Calculated properties

SevenNet-l3i5 (machine-learned potential) gives NbTiGe (I4/mmm) a single-crystal elastic constant C44 of 68.61 GPa, a Poisson's ratio ν_H in the Hill approximation of 0.354, a polycrystalline P-wave velocity of 5.870 km/s, a shear sound speed (polycrystalline) of 2.789 km/s and a Debye temperature (elastic) of 367.5 K.

PET-MAD-S 1.6 (machine-learned potential) predicts that Rh₂ZnGe (P4/mmm) has a single-crystal elastic constant C44 of 77.97 GPa, a Poisson's ratio ν_H in the Hill approximation of 0.323, a polycrystalline P-wave velocity of 4.949 km/s, a shear sound speed (polycrystalline) of 2.529 km/s and a Debye temperature (elastic) of 353.7 K.